DFT results

Task: estimate the r2SCAN shifted to the HSE06 gap result for Sc₆SeO₁₂ (R-3, #148).
Answer: onset of direct absorption at 1 per μm 4.56 eV, calculated onset above band gap 0.01 eV, onset of direct absorption at 10 per μm 5.09 eV, direct absorption at 589 nm 0.00 per μm and efficiency of an ideal solar cell 0.5 μm thick by direct absorption 0.0 %

Task: estimate the r2SCAN+rVV10 shifted to the HSE06 gap result for C₂₂H₂₄O₁₆Pr₂ (P-1, #2) (remark: 4f levels left out).
Answer: onset of direct absorption at 1 per μm 4.68 eV, calculated onset above band gap 0.09 eV, onset of direct absorption at 10 per μm 4.68 eV, direct absorption at 589 nm 0.00 per μm and efficiency of an ideal solar cell 0.5 μm thick by direct absorption 0.0 %